{"formula": "HfAu2", "sg": "I4/mmm", "xc": "optB88-vdW", "magnetic moment [μB/atom]": 0.00}
{"formula": "B2 RuGa", "sg": "Pm-3m", "xc": "vdW-DF-cx", "magnetic moment [μB/atom]": 0.00}